Computed values

At the PBEsol level, the (10-10) surface of GeTe [P63/mmc] (18.4 Å film) (remark: doubtful) shows a D(E) averaged from about 0.2 eV below to about 0.2 eV above EF of 0.176 states/eV per atom.
According to PBE+D3(BJ), MgCdZn3O5 [Cm] has a formation energy from the elements of -1.54 eV per atom.
At the PBE level, Cd substituting for In in CuAu-ordered AlInAs2 [P-4m2] (under +2.4% of biaxial strain in the (001) plane (on the ordered crystal's own axes), 25% Cd) shows a calculated largest energy gap near the Fermi level of 0.555 eV and a calculated HOMO-LUMO gap of 0.000 eV.
According to PBE, Cd5HgS6(010) [Cm] (18.9 Å film) has a valence band maximum below the vacuum level of 5.84 eV.
According to PBE+D3, 4H-germanium (under -3% of biaxial strain in the (0001) plane) has a calculated HOMO-LUMO gap of 0.000 eV.
At the PBE level, ZnAl6 [R-3m] shows a cell parameter a of 2.876 Å and a lattice constant c of 47.82 Å.
According to r2SCAN, a thin film exposing the (100) face of molybdenum disilicide (MoSi2) (about 8 Å thick, with W for the outermost Mo) has a workfunction of 5.03 eV.
At the PBE+D3(BJ) level, a sheet of ZnGa2P2I2 (remark: doubtful) shows an EA of 3.70 eV.
At the r2SCAN+D3(BJ) level, Mg3RuC4(100) [Immm] (6.8 Å film) shows a D(E) averaged from about 0.2 eV below to about 0.2 eV above EF of 0.364 states/eV per atom.
At the PBE level, the (100) facet of HZO (HfZrO4) [Pmmn] (3.6 Å film) shows an EA of 2.57 eV.
At the PBEsol level, CeTiS2(11-20) [R-3m] (3.7 Å film) shows a D(E) averaged from about 0.2 eV below to about 0.2 eV above EF of 3.132 states/eV per atom.
At the PBE level, the (001) surface of AlN [Fm-3m] (12.2 Å film) shows a valence band maximum below the vacuum level of 4.79 eV. In the lab, AlN (P63mc) shows an ionisation energy of 9.5 eV (air-exposed epitaxial film, unchanged after sputter and anneal, synchrotron ARUPS).